First-principles data

According to HSE06 ΔSCF on r2SCAN geometries, an In atom (with a share of the trapped electrons; neighbours O at 2.12, 2.18 and 2.30 Å; nearest metal Ga at 3.04 Å; 1.62 Å from the defect) at an O vacancy (charge 0; the missing O was bonded to 3 In and 1 Ga; nearest metals In at 1.6 Å, In at 2.2 Å, In at 2.5 Å, Ga at 2.6 Å and Zn at 3.4 Å) in amorphous InGaZnO$_4$ with a low mass density of 4.75 g cm⁻³ (remark: not checked against measurements; a learned potential made the glass) has an indium 3d core-level binding energy minus its mean value in the film without defects of -0.64 eV.

At the r2SCAN-D4//ωB97X-D3(BJ) level, the gas-phase dissociative ionization e⁻ + HfCl3(OEt) → HfCl3⁺ + OEt + 2 e⁻ (remark: not checked against measurements; a structure keeps a stray imaginary mode) shows a thermodynamic energy threshold E$_{thr}$ at 0 K of 12.96 eV.